| Compound | Functional | Rms displacement along one axis at 0 K (Ca) [Å] | Rms displacement along one axis at 0 K (Ga) [Å] | Rms displacement along one axis at 0 K (O) [Å] |
|---|---|---|---|---|
| calcium-ferrite-type CaGa2O4 | r²SCAN | 0.043 | 0.035 | 0.051 |